Crystal	Space group	System	Functional	Result
tetragonal MoNiTi2	#123	lattice fixed to that of Ti2MoPd	HSE06	elastic constant C44 1.69 GPa; ν_H 0.430; longitudinal wave velocity of the polycrystalline aggregate 4.782 km/s; speed of sound (shear waves, polycrystal) 1.675 km/s; Debye temperature from elastic constants 227.0 K
Ti4MoPt3	P4/mmm	-	PET-OMat-S (machine-learned potential)	elastic constant C44 53.06 GPa; ν_H 0.374
rhombohedral BaCoF6	#166	-	PET-OMat-S (machine-learned potential)	elastic constant C44 13.96 GPa; ν_H 0.333; longitudinal wave velocity of the polycrystalline aggregate 3.932 km/s; speed of sound (shear waves, polycrystal) 1.967 km/s; Debye temperature from elastic constants 270.8 K
trigonal AlBiIn5P5	#156	-	GFN1-xTB (tight binding)	elastic constant C44 17.01 GPa; ν_H 0.342; longitudinal wave velocity of the polycrystalline aggregate 4.259 km/s; speed of sound (shear waves, polycrystal) 2.085 km/s; Debye temperature from elastic constants 230.6 K